Simulation summary

formula  symmetry  case  method  remark  defect formation enthalpy ΔHf [eV]
SnAl₄Pt₃La₂  P-4m2  neutral aluminum on the platinum site (4-fold site), 30-atom cell, from the pure elements  r²SCAN+SOC  doubtful: it includes the strain energy of another functional's geometry  1.26
MgZn7S7Te  P1  neutral S vacancy (site 5 of 7), 32-atom cell, from the pure elements  MACE-MPA-0 (machine-learned potential)  -  3.24
Sr3YPd8  Cm  neutral Pd vacancy (site 3 of 4), 36-atom cell, from the pure elements  PET-OMAD-S (machine-learned potential)  -  1.90
Ga₂B₄As₃Sb₃  P3m1  neutral vacant arsenic site (next to 1 B), 36-atom cell, from the pure elements  GGA-PBEsol  -  2.22